Calculated properties

At the DFT (r2SCAN) level, CGeMn3 in Cmcm shows an average Bader volume of Mn of 10.6 Å^3, an average Bader volume of Ge of 17.4 Å^3 and an average Bader volume of C of 9.9 Å^3.
At the DFT (r2SCAN) level, LaLiOS in P4/nmm shows an average Bader volume of Li of 3.4 Å^3, an average Bader volume of La of 19.8 Å^3, an average Bader volume of O of 13.1 Å^3 and an average Bader volume of S of 34.2 Å^3.